Simulation summary

Ni₂TiSi (Cmcm, no. 63) / r2SCAN / nearest-neighbour bond length d(Ni–Si) 2.27 angstrom / nearest-neighbour bond length d(Ti–Si) 2.53 angstrom
Ca₂FeSbO₆ (P2₁/m, no. 11) / r²SCAN+U / modulus of the Fe atomic spin moment with SO coupling 3.96 Bohr magnetons